Zn$_{4}$BeTe$_{5}$ (No. 82) by PET-MAD-S 1.6 (machine-learned potential) (remark: without LO-TO splitting) => highest-frequency Γ mode without LO–TO splitting 401 cm-1
W$_{2}$TaN$_{3}$ (No. 155) by PET-MAD-S 1.6 (machine-learned potential) (remark: without LO-TO splitting) => highest-frequency Γ mode without LO–TO splitting 514 cm-1